Computed values

| Formula | Symmetry | Case | observed | Method | Remark | Result |
|---|---|---|---|---|---|---|
| the reaction CpH* → (Cp)* + H* on Mo(111) | - | - | - | rev-vdW-DF2 | this method missed its lab check | forward activation barrier from the adsorbed reactant 0.43 eV; saddle-point energy with respect to the gaseous reactant -1.88 eV |
| C adatom on CsCl-type RuAl(110), one per surface cell | - | 101 Å² surface supercell | - | PBEsol + Boltzmann transport | the same calculation in r2SCAN missed its lab check on pure metals | complement of the specularity parameter, 1 - p (0 for specular scattering) 0.573; (ρ_film − ρ0)·t/2 for a thick film with two identical surfaces, averaged over current directions 6.23 μΩ cm nm; thickness-normalised excess resistivity Δρ·d for one surface of a thick film, current in the [001] direction 2.29 μΩ cm nm; thickness-normalised excess resistivity Δρ·d for one surface of a thick film, current in the [1-10] direction 10.18 μΩ cm nm; per-defect diffuse scattering cross section 15.5 Å²; Δ(ρt)/nd with nd in nm⁻² (clean surface as reference) 1.68 μΩ cm nm |
| amorphous In-Zn oxide (In:Zn = 1:1) | - | O atom (bonded to 1 In and 3 Zn; 2.95 Å from the defect) at an O vacancy (charge 0; the missing O was bonded to 1 In and 3 Zn; nearest metals In at 1.7 Å, Zn at 1.7 Å, Zn at 1.7 Å, Zn at 2.6 Å and Zn at 3.3 Å) | - | r2SCAN | such values missed their lab check; a learned potential made the glass; the sign means little, as η is near 1 | nuclear quadrupole coupling constant C_Q of ¹⁷O 3.01 MHz; quadrupole asymmetry parameter η 0.90 |
| fluorinated (10-10)-oriented wurtzite ZnO, fluorine areal density 11.9×10¹⁴ cm⁻² | - | reaction Zn* + 2 F* + 2 NH3(g) → Zn vacancy + ZnF2(NH3)2(g) at a top Zn atom (originally bonded to 4 F and 1 O), periodic surface cell, 1.34 nm² in area | - | r2SCAN+rVV10 | not checked against measurements; the surface is metastable, as it has a lower form | overall ΔE per removed atom 0.92 eV |
| gadolinium and germanium co-doped monoclinic HfO2 (P21/c) on 12.5% and 6.25% of cation sites respectively, with 3.12% of O sites vacant for charge compensation | - | stress-free, Hf26Gd4Ge2O62 SQS supercell, one configuration | - | r2SCAN+rVV10 | a more distorted form of the stress-free monoclinic phase is lower | effective CN of Gd 6.4; average bond length of Gd 2.282 Å; effective CN of Hf 6.3; average bond length of Hf 2.113 Å; effective CN of Ge 5.7; average bond length of Ge 1.903 Å |
| gaseous GeCl3(NC4H8) | - | name: trichloro(pyrrolidino)germane | - | ωB97X-D3(BJ) | - | Hirshfeld charge on Ge 0.45 e; minimum Hirshfeld charge on a single Cl atom -0.15 e; max. Hirshfeld charge on one Cl atom -0.12 e; Hirshfeld charge on the pyrrolidino ligand -0.05 e |
| Cu(111) (clean surface) | - | reaction RuCp2 → C10H9Ru* + H* (by C-H scission; RuCp2 = bis(cyclopentadienyl)ruthenium) at a full inhibitor layer of ethanol (bound by EtOH → C2H5O* + ½ H2; 4.7 per nm²), less one molecule per cell,, 1.48 nm² of surface per supercell | - | optB88-vdW//r2SCAN+rVV10 | not checked against measurements; an unconfirmed saddle; the inhibitors move aside, over an unknown barrier | ΔE‡ relative to the separated reactants 1.12 eV; activation barrier from the adsorbed state 1.89 eV; inhibitor-induced shift in transition-state energy (inhibited minus uninhibited surface, each at its best site) 0.72 eV |
| product complex of the gas-phase protolysis Rh(Me-amd)(CO)2 + HCOOH → Rh(HCOO)(CO)2 + HMe-amd | - | singlet; HMe-amd: N,N'-dimethylacetamidine, Me-amd: N,N'-dimethylacetamidinate | - | ωB97X-D3(BJ) | - | r(H–N) for the bond made in the reaction 1.02 Å; Mayer bond order for the hydrogen–nitrogen bond established in the course of the reaction 0.90 |
| NiSi2 | Fm-3m | (331) surface, outer planes as cut: Si/Ni/Si/Si at depths of 0.0/0.3/0.6/1.2 Å | NiSi2 (Fm-3m): work function 5.03 eV | rev-vdW-DF2 | not checked against measurements | workfunction 4.89 eV |
| amorphous InGaZnO4 of low density (4.75 g/cm³) | - | O atom (bonded to 2 In, 1 Ga and 1 Zn; 3.91 Å from the defect) at interstitial H (charge +1; as a hydroxyl; nearest metals In at 2.6 Å, In at 2.6 Å, In at 3.0 Å, Ga at 3.0 Å and Zn at 3.3 Å) | - | HSE06 on r2SCAN geometries | such values missed their lab check; a learned potential made the glass | nuclear quadrupole coupling constant C_Q of ¹⁷O -3.05 MHz |
| SiCl2CH2CHCH2 on Co/Si-terminated CoSi2(110) | - | - | - | rev-vdW-DF2 | - | net adsorbate charge (Bader partitioning of the electron density) -1.24 e; change in work function due to adsorption of one adsorbate per 1.21 nm² 0.02 eV; highest unscaled harmonic adsorbate frequency ω_max 2975 cm⁻¹ |
| V–Rh pair (neutral atoms, isolated) | - | spin-polarized (unrestricted), lowest state found | - | scalar-relativistic r2SCAN | - | spin-squared expectation value ⟨S²⟩ at 0.25 Å 0.00; spin-squared expectation value ⟨S²⟩ at 0.3 Å 0.00; spin-squared expectation value ⟨S²⟩ at 0.35 Å 0.00; spin-squared expectation value ⟨S²⟩ at 0.4 Å 0.00; spin-squared expectation value ⟨S²⟩ at 0.45 Å 0.00; spin-squared expectation value ⟨S²⟩ at 0.5 Å 2.00 |
| bare monoclinic HfO2(-111) | - | surface O atom (bonded to 2 Hf, and to C of the adsorbate; level with the adsorbate-free surface's top heavy atom) beside intact adsorbed acetic acid, coverage 0.76 per nm² | - | PBEsol ΔSCF on r2SCAN+rVV10 geometries | its lab check passed, but had no case like this; at best metastable, as a reacted form is lower | O 1s core ionization energy (relative to the vacuum level of the surface with no adsorbate, calibrated using one experimental peak) 536.72 eV; O 1s chemical shift referenced to the substrate's own O 1s line 1.07 eV |
| dissociation of adsorbed N(CH3)2 into adsorbed CH3NCH2 and H on the Al/Rh-terminated RhAl(110) surface | - | - | - | RPBE//rev-vdW-DF2 | - | forward activation barrier from the adsorbed reactant 0.69 eV |
| anti-CdI2-type Ti2O | P-3m1 | - | - | rev-vdW-DF2 | - | maximum phonon frequency without non-analytical term correction (NAC) 491 cm⁻¹; zero-point vibrational energy 0.057 eV per atom; vibrational entropy S_vib(298 K), per mol f.u. 58.3 J/(mol K) |
| CO adsorbed on Ru(10-15) | - | - | - | rev-vdW-DF2 | this method missed its lab check on binding energies | adsorption free energy in the harmonic approximation at 200 °C and 10 Pa -0.96 eV; adsorption free energy in the harmonic approximation at 300 °C and 10 Pa -0.71 eV; adsorption free energy in the harmonic approximation at 400 °C and 10 Pa -0.46 eV |
| lithium- and scandium-codoped wurtzite ZnO, with 25% and 25% of cation sites occupied, respectively | - | stress-free, Zn24Li12Sc12O48 SQS supercell, one configuration | - | HSE06 | this method missed its lab check | calculated electronic band gap (counting any defect levels) 3.17 eV |
| otherwise H-passivated Si(001)-2×1 surface with rebonded SB steps | - | reaction SiH2I2(g) → SiH2I* + I* (dissociative adsorption) at two neighbouring rebonded atoms at a step's foot (bare Si and bare Si), slab model with a 4.73 nm² lateral cell | - | transition-state theory on HSE06-D3(BJ)//r2SCAN+rVV10 | r2SCAN+rVV10 missed its lab check on barriers | log₁₀ of the rate of crossing the barrier from the gas, per free site, in s⁻¹, at p = 1 Torr and T = 1000 °C 3.9; log10[k(400 °C)/s⁻¹], starting from the adsorbed state 12.0; log10[k(600 °C)/s⁻¹], starting from the adsorbed state 12.1; log10[k(800 °C)/s⁻¹], starting from the adsorbed state 12.2; log10[k(1000 °C)/s⁻¹], starting from the adsorbed state 12.2 |
| third transition state in the aqueous cleavage of the Si-N bond of SiF2-NH in the ring SiF2NH(SiH2NH)2 (a cluster model of silicon nitride) by F⁻ | - | 3 further explicit waters, etchant at 1 mol/L, associative path; at this point: Si-F forms | - | B3LYP-D4/C-PCM | - | distance between the central Si and the leaving N 1.959 Å; absolute value of the imaginary frequency 141 cm⁻¹; forming Si–F bond distance 2.452 Å; angle between the forming bond and the leaving-group bond 72 degrees |
| B–As pair (neutral atoms, isolated) | - | zero of energy at infinitely separated atoms, lowest electronic state obtained | - | scalar-relativistic CCSD(T) | not checked against measurements | interaction energy ΔE_int at 1.4 Å 1.215 eV; interaction energy ΔE_int at 1.5 Å -0.768 eV; interaction energy ΔE_int at 1.6 Å -1.832 eV |
| Li–V pair (neutral atoms, isolated) | - | state: lowest found, ratio: interaction energy / unscreened nuclear repulsion energy | - | scalar-relativistic r2SCAN | not checked against measurements | screening function χ at an internuclear separation of 0.07 Å 0.619; screening function χ at an internuclear separation of 0.1 Å 0.523; screening function χ at an internuclear separation of 0.125 Å 0.461; screening function χ at an internuclear separation of 0.15 Å 0.411; screening function χ at an internuclear separation of 0.2 Å 0.330; screening function χ at an internuclear separation of 0.25 Å 0.264 |
| Al3Sc | Pm-3m | self-supporting film (orientation (100), thickness 0.61 nm), 3-atomic-layer slab, Al termination on both surfaces, ordered Cl overlayer adsorbed on the upper one at a coverage of 6 atoms/nm² | - | r2SCAN | this method missed its lab check on elements' work functions | (Φ_top + Φ_bottom)/2 4.34 eV |
| the gas-phase dissociative electron attachment e⁻ + EtCOOH → CH2C(O)OH⁻ + CH3 | - | parent molecule: propionic acid | - | CCSD(T)//ωB97X-D3(BJ) | not checked against measurements | thermodynamic threshold energy at 0 K 1.91 eV |
| 3C-SiC | F-43m | Fe interstitial defect, 1E20 defects/cc, defect charge +2, free-carrier scattering off | - | r2SCAN + T-matrix and Boltzmann transport | this method missed its lab check on dopants that give free carriers; the defect's scattering is probably a little low; may not be converged in the phonon mesh | lattice thermal conductivity at 300 K with a boundary scattering length of 20 nm 28.7 W m⁻¹ K⁻¹; lattice thermal conductivity at 300 K with a boundary scattering length of 100 nm 64.0 W m⁻¹ K⁻¹; lattice thermal conductivity at 300 K with a boundary scattering length of 1000 nm 120 W m⁻¹ K⁻¹ |